{"formula": "ZnNiO2", "sg": "Pmmm", "xc": "HSE06", "net magnetization [μ_B/atom]": 0.0}
{"formula": "L12 TiIr3", "sg": "Pm-3m", "xc": "PBEsol", "lowest zone-center optical phonon frequency (negative if imaginary) [cm-1]": 133.7}